Formula; Symmetry; System; Method; Remark; Result
HF2⁻ pathway for Si–O cleavage of the SiO_xN_y model cluster Si(NHSiH3)(OSiH3)(OH)-OSiH3 in water; -; with 3 extra explicit water molecules and 1 M etchant, via an associative route; B3LYP-D4/C-PCM; this method missed its lab check; rise in G at 25 °C evaluated between the same two points as the ωB97M-V barrier 55.2 kJ mol⁻¹
Si(100)-(2×1), with one Cl on each dimer atom; -; "etch step (*Si)2SiCl2 + HCl(g) → (*Si)SiCl3 + *SiH (HCl breaking the Si-Si back bond; once the site has reacted with 1 HCl), 1.18 nm² cell"; RPBE//r2SCAN+rVV10; "r2SCAN+rVV10 missed its lab check on barriers; includes the strain of a crowded layer"; "barrier height measured from the adsorbed state 2.23 eV; saddle-point energy relative to the separated reactants 2.29 eV; barrier height for the reverse reaction 2.09 eV; highest overall barrier between any state and a later state on the energy profile 2.29 eV"
oxygen vacancy, amorphous InGaZnO4, 270 K/ps cooling; -; simulation cell of 168 atoms, sample ID 1; r2SCAN + transition-state theory; "a learned potential made the glass; not checked against measurements; corrected for the glass's own relaxation"; "log10 D (cm²/s) at 100 °C, EF at the CBM, with trapping in charge state 0 -20.7; log10 D (cm²/s) at 200 °C, EF at the CBM, with trapping in charge state 0 -16.6; log10 D (cm²/s) at 300 °C, EF at the CBM, with trapping in charge state 0 -13.9; log10 D (cm²/s) at 400 °C, EF at the CBM, with trapping in charge state 0 -12.0"
clean AlN(10-10) slab; -; "F atom (bonded to Al of the surface; F-surface Al 1.69 Å; one of 2 alike) of reacted SF6 (split into F3S (on N) and 3 × F (on Al)), surface coverage 1.08 nm⁻²"; r2SCAN ΔSCF on r2SCAN+rVV10 geometries; "not checked against measurements; other products may be lower"; "F 1s binding energy minus that of F bonded to S in gaseous SF6 -5.10 eV; F 1s binding-energy shift excluding final-state relaxation, relative to F bound to S in gaseous SF6 -3.50 eV; F 1s BE shift due to final-state effects, referenced to F bound to S in SF6 vapor -1.60 eV"
bcc Mo(211) with 8.2 H atoms per nm², deposited at random and annealed; -; mean of 2 samples, 146 Å² surface cell; r2SCAN; not checked against measurements; "k∥-conserving fraction of electron reflection 0.62; fraction of electrons reflected into a different band 0.31"
amorphous In-Ga oxide (In:Ga = 3:1); -; "In atom (bonded to 6 O; 3.82 Å from the defect) at an O vacancy (charge +2; the missing O was bonded to 1 In and 2 Ga; nearest metals Ga at 2.0 Å, Ga at 2.1 Å, In at 2.2 Å, Ga at 3.2 Å and In at 3.2 Å)"; r2SCAN; "such values missed their lab check, which had only other elements; a learned potential made the glass"; "C_Q(¹¹⁵In) 224 MHz; asymmetry parameter η of the electric field gradient tensor 0.54"
second transition state in the aqueous cleavage of the Si-N bond of SiH3-NHSiH3 (a cluster model of hydrogen-rich nitride or polysilazane) by HF; -; "3 further explicit waters, etchant at 1 mol/L, associative path; at this point: Si-N breaks"; ωB97M-V/SMD//B3LYP-D4; -; "Wiberg index of the scissile Si–N bond to the leaving group 0.09; partial charge on the central Si from IAO population analysis 1.07 e; leaving-nitrogen IAO charge -1.02 e"
the reaction CH2OH* → HCHO* + H* on Si-terminated PtSi(011) (axes b < a < c); -; -; harmonic transition-state theory on RPBE//rev-vdW-DF2; -; "log10 of the rate constant of the forward reaction in s⁻¹ at 200 °C 2.6; log10 of the rate constant of the forward reaction in s⁻¹ at 300 °C 4.1; log10 of the rate constant of the forward reaction in s⁻¹ at 400 °C 5.3; log₁₀(k_−1/s⁻¹), reverse step, per site with θ = 1 for each reacting adsorbate, T = 300 °C -2.4"
one Ti atom on free-standing monolayer h-BN with a six-atom hole (one ring) whose 6 rim atoms each carry one H; -; at the transition state for passing through; r2SCAN+rVV10; an electronic state is unsure; "distance from the sheet's mid-plane 0.13 Å; Bader effective charge of Ti, positive for electron loss 0.95 e; Hirshfeld spin moment of Ti 1.77 Bohr magnetons; total spin moment M_tot 2 Bohr magnetons; shortest Ti–H interatomic distance 1.83 Å; shortest Ti–B interatomic distance 2.16 Å"
BN* dissociation to B* and N* on the Ru(0001) surface; -; -; rev-vdW-DF2; this method missed its lab check; ETS − EIS, with the adsorbed reactant as initial state 1.05 eV
amorphous SiO2 surface bearing 4.1 OH groups per nm²; -; "reaction [CHO2]* + Mo(CO)6 → [CHO2]Mo(CO)5* + CO at a full inhibitor layer of HCOOH (bound by HCOOH + OH* → CHO2* + H2O; 4.1 per nm²), in-plane cell area 1.45 nm²"; r2SCAN+rVV10; "not checked against measurements; from a constrained structure, not a true saddle; one patch of a glass that a learned potential made; the slab has a lower form"; "ΔE‡ relative to the separated reactants 0.81 eV; barrier height measured from the adsorbed state 1.36 eV"
CH3CH(CH3)NCHCH3* → CH3CH(CH3)NCCH3* + H* on the Si-terminated CoSi2(111) surface; -; -; RPBE//rev-vdW-DF2; not checked against measurements; reaction energy relative to isolated adsorbed species, without coadsorbate interactions -0.55 eV
amorphous Ta2O5 surface bearing 4.7 OH groups per nm²; -; "reaction O-H* + Ru(EtCp)2 → O-Ru(EtCp)* + EtCpH (Ru(EtCp)2 = bis(ethylcyclopentadienyl)ruthenium) at a full inhibitor layer of aniline (bound by aniline + OH* → C6H6N* + H2O; 3.9 per nm²), less one molecule per cell,, at a gas pressure of 10 Pa, in a 1.27 nm² simulation cell"; transition-state theory on optB88-vdW//r2SCAN+rVV10; "not checked against measurements; crowded by its periodic images; from a constrained structure, not a true saddle; one patch of a glass that a learned potential made; the product can fall back, so it assumes a further step that takes 1 s; the slab has a lower form; with estimated vibrations"; "log10(net TOF / s⁻¹) at 150 °C, without competing reactions -15.3; log10(net TOF / s⁻¹) at 250 °C, without competing reactions -13.3; log10(net TOF / s⁻¹) at 350 °C, without competing reactions -10.4"
clean (001)-oriented C54 TiSi2 surface; -; Pt atom (bonded to 4 C, and to 2 Si of the surface) of intact adsorbed Pt(MeCp)Me3, surface coverage 0.64 nm⁻²; PBEsol ΔSCF on r2SCAN+rVV10 geometries; "its lab check passed, but had no case like this; the thin slab distorts; the surface is metastable, as it has a lower form; partly dissociated, with a bond stretched by over 18%; its calibration, in a metal, may not carry over; at best metastable, as a reacted form is lower; less sure for a transition metal in a compound"; Pt 4f7/2 core-level binding energy relative to EF (calibrated against one experimental peak) 72.87 eV
gas-phase protolysis Rh(acac)3 + HCl → Rh(acac)2Cl + Hacac; -; Hacac: acetylacetone (enol), acac: acetylacetonate; ωB97X-D3(BJ); -; "entropy of activation at 298 K and 1 bar (singlet pathway, from separated reactants) -138.4 J/(mol K); zero-point vibrational energy contribution to the enthalpy of activation from separated reactants along the singlet path 8.9 kJ mol⁻¹"
gas-phase dissociation TiCp(OMe) → TiCp + OCH3; -; -; PBE0-D3(BJ)//ωB97X-D3(BJ); "not checked against measurements; a ground state's spin is unsure"; bond dissociation energy at 0 K 4.83 eV
CrB-type scandium monosilicide; -; at the r2SCAN equilibrium geometry, lattice constants ordered c < a < b; LAK; -; Fermi velocity averaged over the Fermi surface 5.17 ×10⁵ m/s
gaseous NbO2(OH); -; name: hydroxodioxoniobium; binary-encounter-Bethe (BEB) theory on Hartree-Fock orbitals with an ωB97M-V threshold; "not checked against measurements; Hartree-Fock's electronic state may differ from DFT's"; "maximum total electron-impact ionization cross section 8.51 Å²; electron energy at the ionization cross section maximum 94 eV"
β-Si3N4; P63/m; P on Si's site, with the pure elements as reservoirs; r2SCAN with HSE06 band edges; not checked against measurements; "midgap formation energy 3.01 eV; q minimizing the formation energy E_f(q) at EF = Eg/2 above the VBM 1 e"
amorphous HfO2 surface bearing 6.7 OH groups per nm²; -; "reaction C6H11O* + H* → C6H12O at a full inhibitor layer of 3-hexyne (bound by hexyne + H* → C6H11*; 2.5 per nm²), in-plane cell area 1.19 nm²"; transition-state theory on r2SCAN+rVV10; "this method missed its lab check on layers' densities and losses; one patch of a glass that a learned potential made"; "log10(net TOF / s⁻¹) at 150 °C, without competing reactions -0.8; log10(net TOF / s⁻¹) at 250 °C, without competing reactions 3.0; log10(net TOF / s⁻¹) at 350 °C, without competing reactions 5.5; log10(net TOF / s⁻¹) at 450 °C, without competing reactions 7.3"
amorphous In-Ga-Zn oxide (In:Ga:Zn = 3:1:1); -; "O atom (bonded to 4 In; 2.73 Å from the defect) at an O vacancy holding two H (charge 0; as two H on metals; the missing O was bonded to 1 In and 3 Zn; nearest metals Zn at 1.9 Å, Zn at 2.1 Å, In at 2.1 Å, Zn at 2.8 Å and Zn at 3.3 Å)"; HSE06 on r2SCAN geometries; "such values missed their lab check; a learned potential made the glass; the sign means little, as η is near 1"; NQCC C_Q for ¹⁷O -3.11 MHz
Cu segregated at the Σ5 (310)[001] symmetric tilt grain boundary in fcc Ir; -; substitutional at the most compressed Ir site, one solute per 0.94 nm²; r2SCAN; this method missed its lab check; E_seg relative to a substitutional site in bulk Ir (negative if bound) 0.14 eV
interstitial C at the asymmetric 35.4° grain boundary (1 -4 1)/(-11 -4 5) (Σ27) in bcc W; -; site ranked 41 of 77 from the most stable by a learned potential, 0.78 solute atoms per nm²; RPBE; not checked against measurements; solute segregation energy with respect to the most stable solute site in bulk W (negative for attraction) -0.93 eV
H-covered 2×2 InP(001) surface; -; neutral Te atom on P's site, one H per dimer, 1.39 nm² cell; r2SCAN+rVV10; this method missed its lab check; "segregation energy from the ninth atomic layer to the third atomic layer (negative if favourable) -0.30 eV; segregation energy from the ninth atomic layer to the fifth atomic layer (negative if favourable) -0.19 eV; segregation energy from the ninth atomic layer to the seventh atomic layer (negative if favourable) -0.12 eV"